{"formula": "K5AuBr4", "sg": "C2/m", "xc": "BLYP", "remark": "doubtful: it includes the strain energy of another functional's geometry", "formation energy per atom [eV/atom]": -1.6}
{"formula": "cubic AgSnBi", "sg": "F-43m", "xc": "TM", "formation energy per atom [eV/atom]": 0.0}
{"formula": "orthorhombic WRu₂VC₄", "sg": "Pmm2", "xc": "SevenNet-l3i5 (machine-learned potential)", "formation energy per atom [eV/atom]": 0.2}
{"formula": "WZ GaAs", "xc": "DFT-LDA", "remark": "doubtful: it includes the strain energy of another functional's geometry", "formation energy per atom [eV/atom]": -0.3, "measured": "GaAs (F-43m): formation enthalpy = -17 kcal/mol (298 K)"}
{"formula": "orthorhombic PtBiTe", "sg": "Pmn2₁", "xc": "HSE06 hybrid DFT", "formation energy per atom [eV/atom]": -0.4}
{"formula": "Zr2GeSiO8", "sg": "C2/m", "xc": "SevenNet-0+D3(BJ) (machine-learned potential)", "formation energy per atom [eV/atom]": -2.7}
{"formula": "orthorhombic Ba₂SrNa", "sg": "Cmmm", "xc": "DFT (PBEsol)", "remark": "doubtful: it relaxed to a cell whose proportions differ from the given one's by over 8%", "formation energy per atom [eV/atom]": 0.0}
{"formula": "rhombohedral Au₃TaS₃Te", "sg": "R3m", "xc": "r2SCAN meta-GGA", "formation energy per atom [eV/atom]": -0.4}
{"formula": "cubic Ni₄Mg₃In₅", "sg": "P-43m", "xc": "OFR2", "formation energy per atom [eV/atom]": -0.1}
{"formula": "monoclinic Cs₂KCdF₆", "sg": "C2/m", "xc": "r2SCAN meta-GGA", "remark": "doubtful", "formation energy per atom [eV/atom]": -2.6}
{"formula": "rhombohedral B₂Al₂P₃Sb", "sg": "R3m", "xc": "r2SCAN meta-GGA", "formation energy per atom [eV/atom]": -0.1}
{"formula": "cubic PbZn₃Te₄", "sg": "P-43m", "xc": "MACE-MPA-0 (machine-learned potential)", "formation energy per atom [eV/atom]": -0.3}
{"formula": "hexagonal ZrTiCSe", "sg": "P-6m2", "xc": "BEEF-vdW", "formation energy per atom [eV/atom]": -1.1}
{"formula": "tetragonal SrHg₃Ga", "sg": "I4mm", "xc": "MACE-MPA-0 (machine-learned potential)", "formation energy per atom [eV/atom]": -0.3}
{"formula": "tetragonal Co₆CuRuAl₄", "sg": "I4mm", "xc": "BEEF-vdW", "formation energy per atom [eV/atom]": -0.2}
{"formula": "hexagonal ordered Hf₁.₅Zr₀.₅CN", "sg": "P-6m2", "xc": "r2SCAN meta-GGA", "formation energy per atom [eV/atom]": -1.4}
{"formula": "hexagonal NaCuS", "sg": "P6₃/mmc", "xc": "RPA@r2SCAN", "formation energy per atom [eV/atom]": -0.9}
{"formula": "Cd2Sn2As2BiSb", "sg": "C2", "xc": "BEEF-vdW", "remark": "doubtful: it includes the strain energy of another functional's geometry", "formation energy per atom [eV/atom]": 0.0}
{"formula": "AuSnAs", "sg": "R3m", "xc": "DFT-LDA", "remark": "doubtful: it includes the strain energy of another functional's geometry", "formation energy per atom [eV/atom]": 0.1}
{"formula": "cubic Fe₂Rh", "sg": "Fd-3m", "xc": "SevenNet-l3i5 (machine-learned potential)", "formation energy per atom [eV/atom]": 0.0}
{"formula": "TaNbC2", "sg": "Pmmn", "xc": "PET-OMAD-S (machine-learned potential)", "formation energy per atom [eV/atom]": -0.7}
{"formula": "rhombohedral TiV₂MoO₆", "sg": "R3", "xc": "DFT (PBEsol)", "formation energy per atom [eV/atom]": -2.4}
{"formula": "orthorhombic ordered CrSn₁.₅Ge₀.₅", "sg": "Amm2", "xc": "optB88-vdW", "formation energy per atom [eV/atom]": 0.4}
{"formula": "trigonal Sn₃Pt₂S₈Se₂", "sg": "P3m1", "xc": "DFT-LDA", "remark": "doubtful: it relaxed to a cell whose proportions differ from the given one's by over 8%", "formation energy per atom [eV/atom]": -0.5}
{"formula": "tetragonal Ag₂HgSiS₄", "sg": "I-42m", "xc": "HSE06 hybrid DFT", "formation energy per atom [eV/atom]": -0.4}
{"formula": "tetragonal Y₃Ag₂Ga", "sg": "P4/mmm", "xc": "DFT-LDA", "formation energy per atom [eV/atom]": -0.5}
{"formula": "cubic Cs₂LiSb", "sg": "F-43m", "xc": "DFT (PBEsol)", "formation energy per atom [eV/atom]": -0.3}
{"formula": "orthorhombic BaCd₂S₃", "sg": "Immm", "xc": "r2SCAN meta-GGA", "formation energy per atom [eV/atom]": -1.2}
{"formula": "tetragonal ordered Mg₀.₅Cd₀.₅S", "sg": "I-42d", "xc": "DFT (PBEsol)", "formation energy per atom [eV/atom]": -1.0}
{"formula": "HgCu3S3Te", "sg": "R3m", "xc": "DFT (PBEsol)", "formation energy per atom [eV/atom]": -0.1}
{"formula": "Rb2AuI", "sg": "R3m", "xc": "r2SCAN meta-GGA", "formation energy per atom [eV/atom]": -1.0}
{"formula": "trigonal ScGeIO₆", "sg": "P312", "xc": "MACE-MPA-0 (machine-learned potential)", "formation energy per atom [eV/atom]": -1.5}